First-principles data

crystal; case; method; remark; result
amorphous InGaZnO4; O atom (bonded to 1 In, 1 Ga and 1 Zn at 1.90 to 2.11 Å), defect-free, quenched sample 4; HSE06 on r²SCAN geometries; "such values missed their lab check; a learned potential made the glass"; ¹⁷O QCC (C_Q) 5.18 MHz
amorphous oxide with a metal composition of In:Ga:Zn = 1:3:6; "O atom (of a hydroxyl; neighbours Zn at 1.95 Å (which has 4 O), Zn at 2.00 Å (4 O), Zn at 2.33 Å (5 O); H at 0.976 Å; 0.98 Å from the defect) at interstitial H (charge -1; as a hydroxyl; nearest metals Zn at 2.3 Å, Zn at 2.4 Å, Ga at 2.4 Å, Zn at 2.7 Å and Zn at 2.9 Å)"; LAK on r²SCAN geometries; "such values missed their lab check; a learned potential made the glass; metals trap two of the electrons, and in HSE06 such forms are almost never as stable as charge +1"; "¹⁷O QCC (C_Q) -5.70 MHz; ηQ 0.20"
amorphous oxide with a metal composition of In:Ga:Zn = 3:1:2; "O atom (bonded to 2 In, 1 Ga and 1 Zn; 2.93 Å from the defect) at an O vacancy (charge +2; the missing O was bonded to 2 In and 1 Zn; nearest metals Zn at 2.0 Å, In at 2.3 Å, In at 2.6 Å, Ga at 3.2 Å and Zn at 3.3 Å)"; HSE06 on r²SCAN geometries; "such values missed their lab check; a learned potential made the glass; the sign means little, as η is near 1"; ¹⁷O QCC (C_Q) 2.45 MHz
amorphous In-Ga-Zn oxide (In:Ga:Zn = 2:1:1); "O atom (bonded to 2 In and 2 Ga; 2.60 Å from the defect) at an O vacancy (charge 0; the missing O was bonded to 2 Ga and 1 Zn; nearest metals Zn at 1.5 Å, Ga at 1.6 Å, Ga at 2.3 Å, Ga at 2.5 Å and Ga at 3.4 Å)"; r2SCAN; "such values missed their lab check; a learned potential made the glass"; "¹⁷O QCC (C_Q) -2.11 MHz; ηQ 0.81"